Simulation summary

beta-OPb in Pbcm, at 2 GPa by v2-sregTM -> directionally averaged hole effective mass (harmonic mean) 1.898 m_0
HfSe$_3$ in P2$_1$/m by r²SCAN+D3(BJ) -> median of the optical transition energies 4.476 eV
CsLuTe2 in P63/mmc by GGA-PBEsol -> formation energy per atom -1.32 eV/atom
Ba$_2$MnO$_6$U in Fm$\bar{3}$m by r²SCAN -> V/N 15.1 Å³ per atom
As$_2$BaGeO$_8$ in C2/m by r²SCAN -> VRH shear modulus G 45.98 GPa, E$_{Hill}$ 113.0 GPa, Poisson's ratio (Hill) 0.229, isotropic aggregate V$_P$ 5.213 km/s, transverse sound velocity v$_t$ of the polycrystalline aggregate 3.091 km/s
C11H12FIN4O3 in P1 by HSE12s+SOC -> calculated electronic band gap 3.86 eV
BaC$_2$ in C2/m by PET-OMAD-S (machine-learned potential) -> V/N 22.6 Å³ per atom
CsO$_4$Rb$_2$Re in I$\bar{4}$2m by LDA (remark: doubtful) -> directionally averaged hole effective mass (harmonic mean) 2.913 m_0
SrIr2In9 in P6/mmm, +2.4% biaxial strain in the (11-20) plane by SG4 -> calculated electronic band gap 0.00 eV
Al$_9$N$_2$Y$_3$ in P$\bar{3}$m1 by r²SCAN+D3(BJ) -> V/N 18.2 Å³ per atom
In2AlGaS4 in C2 by r²SCAN -> calculated electronic band gap 0.86 eV
BaPtTeS6 in P312 by HSE06 -> calculated electronic band gap 1.41 eV
cubic Hf$_3$N$_4$, -2.4% uniaxial strain along [111] by HISS -> effective mass of electrons 0.39 m_0
Y3Pt2Au3 in P-62m by r²SCAN -> formation energy per atom -1.10 eV/atom
AlNaO$_2$ in P6$_3$/mmc by HSE06 -> calculated electronic band gap 3.23 eV
IrSr$_3$ in P6$_3$22 by MACE-MPA-0 (machine-learned potential) -> C44 13.61 GPa, Poisson's ratio (Hill) 0.292, isotropic aggregate V$_P$ 2.906 km/s, transverse sound velocity v$_t$ of the polycrystalline aggregate 1.575 km/s, Debye temperature derived from elastic moduli 151.6 K
CdPRu$_2$ in Cmcm by GGA-PBEsol -> V/N 15.0 Å³ per atom
Cl$_8$Hg$_2$K$_2$Pd in C2/m by HSE06 (remark: doubtful) -> effective mass of electrons 1.45 m_0
Cd$_2$CsNa$_2$O$_4$Rb in C2, +1.2% biaxial strain in the (001) plane by r²SCAN -> directionally averaged hole effective mass (harmonic mean) 1.474 m_0, strain energy 1.357 meV/atom, mean in-plane stress σ$_∥$ (positive = tensile) 0.918 GPa
Al$_5$Ni$_2$Ta in I4/mmm, at 6 GPa by GGA-PBEsol -> C33 265.8 GPa, C44 125.9 GPa, Poisson's ratio (Hill) 0.257, isotropic aggregate V$_P$ 6.742 km/s, transverse sound velocity v$_t$ of the polycrystalline aggregate 3.857 km/s, Debye temperature derived from elastic moduli 539.9 K
beta-NTa$_2$ by PET-OMat-S (machine-learned potential) -> V/N 13.5 Å³ per atom
NbWRuNi5 in Pmm2 by SG4 -> V/N 12.2 Å³ per atom
BaBe2ZnB2O6F2 in P-3 by RPA@r²SCAN -> formation energy per atom -2.99 eV/atom
BiSb3Se3 in R-3m by r²SCAN+D3(BJ) -> V/N 29.0 Å³ per atom